DFT results

ZrO2 (polar orthorhombic Pca2₁) doped with Bi on 12.5% of the cation sublattice and charge-balanced by vacancies on 3.12% of O sites, zero pressure, one Zr28Bi4O62 SQS | r2SCAN meta-GGA | mean static permittivity (at fixed strain) 29.3 | static permittivity along the long axis a (at fixed strain) 24.0 | static permittivity along b (at fixed strain) 30.1 | static permittivity along the polar axis c (at fixed strain) 33.8
polar orthorhombic (Pca21) HfO2 with Sn on 3.12% of the cation sites, stress-free, one quasi-random Hf31SnO64 cell | DFT (PBEsol) | mean static permittivity (at fixed strain) 22.2 | static permittivity along the long axis a (at fixed strain) 19.8 | static permittivity along b (at fixed strain) 24.5 | static permittivity along the polar axis c (at fixed strain) 22.4
Hf0.5Zr0.5O2 (polar orthorhombic Pca2₁) doped with Mg on 3.12% of the cation sublattice and charge-balanced by vacancies on 1.56% of O sites, (111) growth plane, 0% biaxial strain, disorder represented by a single quasi-random Zr16Hf15MgO63 supercell | DFT (PBEsol) (remark: not checked against measurements) | mean static permittivity (at fixed strain) 24.3 | static permittivity normal to the film (at fixed strain) 24.5 | mean optical permittivity 5.25 | static permittivity along the long axis a (at fixed strain) 21.1 | static permittivity along b (at fixed strain) 26.2 | static permittivity along the polar axis c (at fixed strain) 25.5
P21/c-phase ZrO2 doped with niobium (12.5% of cation sites), charge-balanced by cation vacancies (3.12% of cation sites), zero pressure, one Zr27Nb4O64 SQS | HSE06 hybrid DFT | mean static permittivity (at fixed strain) 20.7 | lowest principal static permittivity (at fixed strain) 17.2 | middle principal static permittivity (at fixed strain) 21.3 | highest principal static permittivity (at fixed strain) 23.7